Calculated properties

* Ba2TbSbO6 [Fm-3m], (110) surface, 6.0 Å film: HSE06 EA 2.72 eV